| compound | space group | case | method | remark | result |
|---|---|---|---|---|---|
| (101) face of alpha-cristobalite SiO2 carrying 4.9 hydroxyls per square nanometre as single silanols | - | surface O atom (bonded to Si, and to Si of the adsorbate; 0.3 Å below the adsorbate-free surface's top heavy atom) beside the adsorbed product of the step O-Si(nPr)(OMe)2* + H2O → O-Si(OH)(OMe)2* + C3H8 (earlier: Si(nPr)(OMe)3 binds at O-H and loses OMe as MeOH), surface concentration Γ = 0.61 nm⁻² | r²SCAN on r²SCAN+rVV10 geometries | the product may have lower forms | Bader charge on O in the ground state -1.63 e; Bader charge on O in the core-hole state, including the charge of the hole -0.91 e |
| hydroxylated monoclinic HfO2(001), with 7.6 bridging OH per nm² | - | O atom (in C2H3O2; bonded to C; accepting 2 H bonds from O) of reacted acetic acid (split into C2H3O2 (on Hf) and H (on O)), coverage 0.95 per nm² | r²SCAN on r²SCAN+rVV10 geometries | other products may be lower | Bader charge on O in the ground state -1.24 e; Bader charge on O in the core-hole state, including the charge of the hole -0.71 e; gain in QTAIM electron population of the adsorbate due to the core hole (exaggerates the charge transfer) 0.18 |
| (110) surface of molybdenum with a 2×1 superstructure of oxygen in threefold hollows at half-monolayer coverage | - | O atom (in CH3O; bonded to C, and to 3 Mo of the surface) of the adsorbed product of the step MeOH → OMe* + H* (MeOH dissociates at a bond to H), surface concentration Γ = 0.89 nm⁻² | r²SCAN on r²SCAN+rVV10 geometries | the product may have lower forms | Bader charge on O in the ground state -1.16 e; Bader charge on O in the core-hole state, including the charge of the hole -0.75 e; gain in QTAIM electron population of the adsorbate due to the core hole (exaggerates the charge transfer) 0.48 |
| hydroxylated anatase TiO2(001), with 4.7 terminal OH per nm² | - | O atom (in C2F3O2; bonded to C, and to Ti of the surface) of the adsorbed product of the step OH* + CF3COOH → O2CCF3* + H2O, coverage 0.78 per nm² | r²SCAN on r²SCAN+rVV10 geometries | the real surface's full reconstruction is left out; the product may have lower forms | Bader charge on O in the ground state -1.21 e; Bader charge on O in the core-hole state, including the charge of the hole -0.71 e; gain in QTAIM electron population of the adsorbate due to the core hole (exaggerates the charge transfer) 0.26 |
| Ir(111) surface with a 1/4 ML (2×2) oxygen overlayer in fcc hollow sites | - | O atom (bonded to C, and to Ir of the surface) of intact adsorbed Mo(CO)6, surface concentration Γ = 0.98 nm⁻² | r²SCAN on r²SCAN+rVV10 geometries | partly dissociated, with a bond stretched by over 18%; at best metastable, as a reacted form is lower; a bond of the surface opens | Bader charge on O in the ground state -1.12 e; Bader charge on O in the core-hole state, including the charge of the hole -0.71 e; gain in QTAIM electron population of the adsorbate due to the core hole (exaggerates the charge transfer) 0.74 |
| hydroxylated α-Al2O3(0001), with 15.3 bridging OH per nm² | - | surface O atom (bonded to 2 Al, and to Hf of the adsorbate; accepting an H bond from O; level with the adsorbate-free surface's top heavy atom) beside the adsorbed product of the step O-H* + Hf(OtBu)4 → O-Hf(OtBu)3* + tBuOH, coverage 0.73 per nm² | r²SCAN on r²SCAN+rVV10 geometries | the product may have lower forms | Bader charge on O in the ground state -1.53 e; Bader charge on O in the core-hole state, including the charge of the hole -0.88 e |
| monoclinic zirconia | P21/c, no. 14 | germanium–carbon complex (Ge_Zr–C_O), O site (4 × Zr, 2.15–2.27 Å), q = -2 | r2SCAN | - | avg. Bader charge (2 O sites, 3.1 Å from defect center) -1.31 e; atoms-in-molecules (AIM) charge of one oxygen atom 3.3 Å from the defect's center -1.31 e; O QTAIM charge (single atom, 3.5 Å from the defect centre, lower-valued of 2 site types there) -1.37 e; partial charge q from Bader analysis of one O atom 3.5 Å away from the defect center, the higher in signed value of 2 types there -1.31 e; atoms-in-molecules (AIM) charge of one oxygen atom 3.7 Å from the defect's center -1.37 e; avg. Bader charge (2 Zr sites, 3.9 Å from defect center) 2.67 e |
| rutile SnO2 | P42/mnm | interstitial O, charge 0 | r2SCAN | - | atoms-in-molecules (AIM) charge of one oxygen atom 3.6 Å from the defect's center -1.27 e; atoms-in-molecules (AIM) charge of one oxygen atom 4.0 Å from the defect's center -1.28 e; atoms-in-molecules (AIM) charge of one oxygen atom 4.7 Å from the defect's center -1.28 e |
| hexagonal lanthanum oxide | P-3m1, no. 164 | vacancy–silicon complex (V_La–Si_La), charge state -2 | r2SCAN | - | atoms-in-molecules (AIM) charge of one oxygen atom 4.3 Å from the defect's center -1.40 e; atoms-in-molecules (AIM) charge of one oxygen atom 4.4 Å from the defect's center -1.40 e; atoms-in-molecules (AIM) charge of one oxygen atom 4.6 Å from the defect's center -1.42 e; atoms-in-molecules (AIM) charge of one oxygen atom 4.8 Å from the defect's center -1.37 e; atoms-in-molecules (AIM) charge of one oxygen atom 5.2 Å from the defect's center -1.40 e; atoms-in-molecules (AIM) charge of one lanthanum atom 5.9 Å from the defect's center 2.07 e |
| pristine surface of amorphous InGaZnO4 | - | O atom (bonded to C, and to Zn of the surface) of intact adsorbed HCOOH, surface concentration Γ = 0.86 nm⁻² | r²SCAN on r²SCAN+rVV10 geometries | one small patch, and a learned potential made the glass; at best metastable, as a reacted form is lower; less sure, as electrons probably drifted into a level that the hole pulls down | Bader charge on O in the core-hole state, including the charge of the hole -0.70 e; gain in QTAIM electron population of the adsorbate due to the core hole (exaggerates the charge transfer) 0.21 |
| an extra O atom in amorphous Ta50Si20N30 | - | in one cell, at the highest saddle of the easiest endless path, with nearby atoms Si 1.75, Ta 2.05, Ta 2.19, Ta 2.21 Å away | r2SCAN | a learned potential made the glass | QTAIM charge on O -1.48 e; estimated oxygen partial volume v_O 6.5 Å³; displacement of the most displaced host atom (Si) 0.37 Å |
| bare RuAl(110) | - | O atom (bonded to C, and to Al and Ru of the surface) of intact adsorbed HCOOH, coverage 1.00 per nm² | r²SCAN on r²SCAN+rVV10 geometries | at best metastable, as a reacted form is lower | Bader charge on O in the ground state -1.29 e; Bader charge on O in the core-hole state, including the charge of the hole -0.82 e; gain in QTAIM electron population of the adsorbate due to the core hole (exaggerates the charge transfer) 0.61 |
| additional O atom in a-MoN | - | in one cell, at the most stable site, with nearby atoms Mo 2.10, Mo 2.12, Mo 2.21, Mo 2.25, Mo 2.37 Å away | r2SCAN | a most stable site has a host atom moved to another place, and a lower one may have been missed; a learned potential made the glass | QTAIM charge on O -1.18 e; estimated oxygen partial volume v_O 0.4 Å³; displacement of the most displaced host atom (N) 2.77 Å |
| fluorinated wurtzite ZnO(10-10), with 11.9 F per nm² | - | surface O atom (bonded to 4 Zn; 1.7 Å below the adsorbate-free surface's top heavy atom) beside reacted HCOOH (split into CHO2 (on Zn) and H (on O)), coverage 0.75 per nm² | r²SCAN on r²SCAN+rVV10 geometries | the surface is metastable, as it has a lower form; other products may be lower | Bader charge on O in the ground state -1.24 e; Bader charge on O in the core-hole state, including the charge of the hole -0.78 e |
| rhombohedral lanthanum aluminate | R-3c, no. 167 | tin substituting for aluminum (Sn_Al), charge state +1 | r2SCAN | - | avg. Bader charge (6 O sites, 2.0 Å from defect center) -1.46 e; avg. Bader charge (8 La sites, 3.4 Å from defect center) 2.15 e; atoms-in-molecules (AIM) charge of one aluminum atom 3.8 Å from the defect's center 2.52 e; atoms-in-molecules (AIM) charge of one aluminum atom 5.4 Å from the defect's center 2.52 e |
| clean Co(0001) surface | - | O atom (in ClMoO2; bonded to Mo, and to 3 Co of the surface) of reacted MoO2Cl2 (split into ClMoO2 (on Co) and Cl (on Co)), surface concentration Γ = 1.19 nm⁻² | r²SCAN on r²SCAN+rVV10 geometries | other products may be lower | Bader charge on O in the ground state -1.06 e; Bader charge on O in the core-hole state, including the charge of the hole -0.74 e; gain in QTAIM electron population of the adsorbate due to the core hole (exaggerates the charge transfer) 0.82 |
| cubic Y2O3 | Ia-3 | vacancy of O, charge +2 | r2SCAN | - | avg. Bader charge (2 O sites, 3.7 Å from defect center) -1.46 e; atoms-in-molecules (AIM) charge of one oxygen atom 4.0 Å from the defect's center -1.46 e; avg. Bader charge (2 O sites, 4.6 Å from defect center) -1.44 e |
| clean InP(110) surface | - | O atom (bonded to C, and to In of the surface) of intact adsorbed acetic acid, surface concentration Γ = 0.68 nm⁻² | r²SCAN on r²SCAN+rVV10 geometries | - | Bader charge on O in the ground state -1.26 e |
| monoclinic ZrO2(010) between TiN(001) electrodes with 5.5 more O per nm² | - | O atom (bonded to 4 Zr at 2.20 to 2.23 Å; 4.4 Å into the monoclinic ZrO2(010) from the electrode's outer plane) in a stack | r2SCAN | one small model of the interface | Bader charge on O in the ground state -1.35 e; increase in electron population on the core-hole atom from states within about 1 eV of the Fermi energy 0.00 |
| clean NiAl(110) surface | - | O atom (bonded to C and Si, and to Al of the surface; O-C 1.44 Å, O-Si 1.95 Å, O-surface Al 1.85 Å; one of 2 alike) of intact adsorbed Si(OEt)4, surface concentration Γ = 1.08 nm⁻² | r²SCAN on r²SCAN+rVV10 geometries | partly dissociated, with a bond stretched by over 18% | Bader charge on O in the ground state -1.43 e; Bader charge on O in the core-hole state, including the charge of the hole -0.86 e; gain in QTAIM electron population of the adsorbate due to the core hole (exaggerates the charge transfer) 0.52; spread of initial-state O 1s binding-energy shifts over like sites (maximum minus minimum) 0.20 eV |
| Ru(0001)-p(2×2)-O (θ = 1/4, hcp sites) | - | surface O atom (bonded to 3 Ru; level with the surface's top heavy atom; one of 4 alike) | r²SCAN on r²SCAN+rVV10 geometries | - | Bader charge on O in the ground state -0.87 e; Bader charge on O in the core-hole state, including the charge of the hole -0.65 e |
| bare (0001)-oriented β-Si3N4 surface | - | O atom (in O2; bonded to O, and to Si of the surface) of reacted O3 (split into O (on Si) and O2 (on N and Si)), surface concentration Γ = 0.67 nm⁻² | r²SCAN on r²SCAN+rVV10 geometries | the surface is metastable, as it has a lower form; other products may be lower | Bader charge on O in the ground state -0.86 e |
| Si(111), with one H on each top Si atom | - | O atom (bonded to 2 Si of the surface) of reacted N2O (split into N2 (with no bond to the surface) and O (on Si)), coverage 0.87 per nm² | r²SCAN on r²SCAN+rVV10 geometries | other products may be lower | Bader charge on O in the ground state -1.64 e; Bader charge on O in the core-hole state, including the charge of the hole -0.97 e; gain in QTAIM electron population of the adsorbate due to the core hole (exaggerates the charge transfer) 0.32 |
| bare Si0.5Ge0.5(100), with buckled dimers (p(2×2)) | - | O atom (bonded to C, and to Si of the surface) of intact adsorbed acetic acid, coverage 0.82 per nm² | r²SCAN on r²SCAN+rVV10 geometries | one random arrangement of the alloy; less sure, as electrons probably drifted into a level that the hole pulls down | Bader charge on O in the core-hole state, including the charge of the hole -0.82 e; gain in QTAIM electron population of the adsorbate due to the core hole (exaggerates the charge transfer) 0.33 |